DFT results

At the DFT-r2SCAN level, Ni_i in orthorhombic IrSi (iridium monosilicide) (space group Pnma) (remark: not checked against measurements) shows an E_sol(Ni) vs. bulk Ni of 0.81 eV.

According to PBEsol on r2SCAN geometries, an extra Re atom in amorphous Ni50Zr50 (relaxed from the largest voids, mean over sites) (remark: not checked against measurements; a learned potential made the glass) has a solution energy with bulk rhenium as the reference state of 0.50 eV.

At the RPBE on r2SCAN geometries level, Zn_i in hexagonal HfB2 (hafnium diboride) (space group P6/mmm) (remark: not checked against measurements; may not be converged with the cell's size; it pushes an atom of B off its site) shows an E_sol(Zn) vs. bulk Zn of 8.27 eV.

At the DFT-r2SCAN level, a single interstitial Ti atom in a-HfAl2O5 (charge state +4, E_F at midgap, averaged over the lowest-energy site of each cell) (remark: not checked against measurements; a learned potential made the glass; the glass settled further in some cells) shows a solution energy with bulk titanium as the reference state of -3.04 eV and a solution energy referenced to the isolated Ti atom of -7.69 eV.

At the RPBE on rescaled r2SCAN geometries level, O_i in orthorhombic Mo2C (dimolybdenum carbide) (space group Pbcn) (ground-state site, O source: H2O, by-product: H2) (remark: not checked against measurements; the lowest interstitial has a host atom off its site, which may take a high barrier to reach; in the undisturbed crystal it would dissolve less, bind to vacancies more strongly and perhaps move faster) shows an E_sol (no ZPE) of 2.50 eV and a ZPE-corrected solution energy (ZPE from r2SCAN) of 2.33 eV.

At the PBEsol on r2SCAN geometries level, an extra Rh atom in amorphous HfAl2O5 (charge +2, Fermi level at mid-gap, mean over cells' lowest sites) (remark: not checked against measurements; a learned potential made the glass; the glass settled further in some cells) shows a solution energy with bulk rhodium as the reference state of 3.30 eV and a solution energy referenced to the isolated Rh atom of -3.38 eV.

At the DFT-r2SCAN level, Zr on Mo's site in Mo3Al (space group Pm-3n) (rich limits set by the pure elements or spontaneous vacancies, ignoring other compounds) (remark: not checked against measurements) shows a Zr impurity formation energy in the Mo-rich limit, referenced to bulk Zr of 0.26 eV and a Zr impurity formation energy in the Al-rich limit, referenced to bulk Zr of -0.08 eV.

According to RPBE on r2SCAN geometries, a K atom occupying a Ti lattice site in Ti2N (space group P42/mnm) (chemical potentials bounded by the elemental phases or spontaneous vacancy formation, competing compounds not considered) (remark: not checked against measurements) has a K impurity formation energy in the Ti-rich limit, referenced to bulk K of 6.71 eV and a K impurity formation energy in the N-rich limit, referenced to bulk K of 4.93 eV.

At the PBEsol on r2SCAN geometries level, a single interstitial Al atom in a-Ge2As3Se5 (charge state +1, E_F at midgap, averaged over the lowest-energy site of each cell) (remark: not checked against measurements; a learned potential made the glass; the guest binds to a flaw of the glass in some cells) shows a solution energy with bulk aluminum as the reference state of -1.14 eV and a solution energy referenced to the isolated Al atom of -4.95 eV.

According to r2SCAN on r2SCAN+rVV10 geometries, one Ne atom in GeS2 with an amorphous structure (lowest-energy solute site in one amorphous cell, centred 3.33 Å from the nearest atom of the solute-free host, minimum solute–host separation r(Ne–S) = 3.34 Å) (remark: not checked against measurements; a learned potential made the glass) has an energy of solution from the gas phase (negative if energetically favourable) of -0.04 eV.

At the PBEsol on r2SCAN geometries level, one extra Ag atom in carbon-doped silicon oxide (SiCOH) with a 1:3 methyl-to-Si ratio (charge state -1, E_F at midgap, averaged over the lowest-energy site of each cell) (remark: not checked against measurements; the glass is a bond-switching model) shows a solution energy with bulk silver as the reference state of 4.17 eV and a solution energy referenced to the isolated Ag atom of 1.09 eV.

According to DFT-r2SCAN, Zn_N in tetragonal Nb4N3 (niobium nitride) (space group I4/mmm) (lowest-energy inequivalent site) (remark: not checked against measurements) has a Zn impurity formation energy, referenced to bulk Zn and N2 of 6.39 eV.

According to DFT-r2SCAN, Cd on Al's site in Ti2AlN (space group P63/mmc) (remark: not checked against measurements) has a solution energy of Cd relative to bulk Cd and bulk Al of 1.01 eV.

At the PBEsol on r2SCAN geometries level, Os_W in cubic W (tungsten) (space group Pm-3n) (lowest-energy inequivalent site) (remark: not checked against measurements) shows an E_sol(Os) vs. bulk Os of -0.19 eV.

According to DFT-r2SCAN, Ga on Ti's site in TiAlN2 (space group I41/amd) (an ordered alloy) (remark: not checked against measurements) has a solution energy of Ga relative to bulk Ga and bulk Ti of 3.65 eV.

At the DD-PBE0 on r2SCAN geometries level, a single interstitial Ir atom in a-InGaZnO4 (charge state -1, E_F at midgap, averaged over the lowest-energy site of each cell) (remark: not checked against measurements; a learned potential made the glass; charge or spin leaves the guest in some cells; an electronic state is unsure) shows a solution energy referenced to the isolated Ir atom of -2.13 eV.

At the DFT-r2SCAN level, the bound F–vacancy pair, with the vacancy on the C site, in trigonal Ta2C (tantalum hemicarbide) (space group P-3m1) (F coordination: 6 Ta, incl. E_f(V_C) vs. elemental C, F source: F2 gas) (remark: not checked against measurements) shows an E_sol (no ZPE) of 1.58 eV and a dissolution energy including zero-point vibrational energy of 1.59 eV.

According to DFT-r2SCAN, Be_N in orthorhombic MoN (molybdenum mononitride) (space group Pnma) (remark: not checked against measurements; the perfect host can distort, which makes this less sure) has a Be impurity formation energy, referenced to bulk Be and N2 of 3.28 eV.

At the PBEsol on r2SCAN geometries level, Sn_Si in hexagonal NbSi2 (niobium disilicide) (space group P6_222) (chemical potentials bounded by the elemental phases or spontaneous vacancy formation, competing compounds not considered) (remark: not checked against measurements) shows a Sn impurity formation energy in the Nb-rich limit, referenced to bulk Sn of 0.59 eV and a Sn impurity formation energy in the Si-rich limit, referenced to bulk Sn of 1.57 eV.

At the PBEsol on r2SCAN geometries level, Re_Ti in orthorhombic TiSi2 (titanium disilicide) (space group Cmcm) (chemical potentials bounded by the elemental phases or spontaneous vacancy formation, competing compounds not considered) (remark: not checked against measurements) shows a Re impurity formation energy in the Ti-rich limit, referenced to bulk Re of 2.38 eV and a Re impurity formation energy in the Si-rich limit, referenced to bulk Re of 0.36 eV.

At the RPBE on r2SCAN geometries level, Nb_Ta in cubic TaC (tantalum carbide) (space group Fm-3m) (chemical potentials bounded by the elemental phases or spontaneous vacancy formation, competing compounds not considered) (remark: not checked against measurements) shows a Nb impurity formation energy in the Ta-rich limit, referenced to bulk Nb of -0.84 eV and a Nb impurity formation energy in the C-rich limit, referenced to bulk Nb of -1.26 eV.

At the DFT-r2SCAN level, Ge_i in tetragonal Ti2CN (space group I4_1/amd) (ordered phase of the alloy) (remark: not checked against measurements; it pushes an atom of N off its site) shows an E_sol(Ge) vs. bulk Ge of 9.02 eV.

According to DFT-r2SCAN, vanadium substituting for Si in orthorhombic ZrSi2 (zirconium disilicide) (space group Cmcm) (lowest-energy inequivalent site, rich limits bounded by the elemental phases or spontaneous vacancy formation, competing compounds not considered) (remark: not checked against measurements) has a V impurity formation energy in the Zr-rich limit, referenced to bulk V of 0.25 eV and a V impurity formation energy in the Si-rich limit, referenced to bulk V of 1.04 eV.

At the DFT-r2SCAN level, an Ag atom occupying a N lattice site in NbN (space group P-6m2) (chemical potentials bounded by the elemental phases or spontaneous vacancy formation, competing compounds not considered) (remark: not checked against measurements) shows an Ag impurity formation energy in the Nb-rich limit, referenced to bulk Ag of 9.12 eV and an Ag impurity formation energy in the N-rich limit, referenced to bulk Ag of 11.78 eV.